Calculations on the (112) surface plane of ThSi2-type yttrium disilicide (No. 141) with r2SCAN+rVV10 yield a surface energy of 0.82 J/m².
Calculations on the (111) surface plane of Rh2O3(II)-type indium oxide with DFT (r2SCAN) yield a surface energy of 1.47 J/m².
With DFT (r2SCAN), we obtain for the (11-20) surface plane of MgZn4Se5 (No. 156) a surface energy of 0.38 J/m².
With DFT (r2SCAN), we obtain for the (01-15) surface plane of Sc8Ti9RhB36 (No. 166) a surface energy of 3.19 J/m².
With r2SCAN+U+rVV10, we obtain for the (101) surface plane of chromium dioxide (No. 62) a surface energy of 0.96 J/m².
With r2SCAN+rVV10, we obtain for the (0001) surface plane of BaCo (No. 166) a surface energy of 0.33 J/m².
Calculations on the (001) surface plane of aluminum vanadate (No. 2) with DFT (r2SCAN) yield a surface energy of 0.73 J/m².
With DFT (r2SCAN), we obtain for the (11-20) surface plane of HfRhGa (No. 189) a surface energy of 2.04 J/m².
Calculations on the (100) surface plane of elpasolite Cs2NaMoCl6 with r2SCAN+U+rVV10 yield a surface energy of 0.37 J/m².
Calculations on the (001) surface plane of AgIn2I3 (No. 62) with DFT (r2SCAN) yield a surface energy of 0.11 J/m².
Calculations on the (11-23) surface plane of Y3BiO6 (No. 148) with DFT (r2SCAN) yield a surface energy of 0.98 J/m².
With DFT (r2SCAN), we obtain for the (102) surface plane of Sc2SnO2 (No. 139) a surface energy of 0.88 J/m².